Simulation summary

Task: estimate the r²SCAN+rVV10 result for Pb2 S3 Tl2 in C2/m, monoclinic.
Answer: lowest ω_opt(Γ) (< 0 if imaginary) 38.14 cm⁻¹

Task: estimate the DFT (LDA) result for Nb2 W1 in I4/mmm, tetragonal.
Answer: cell volume per atom 16.5 Å3/atom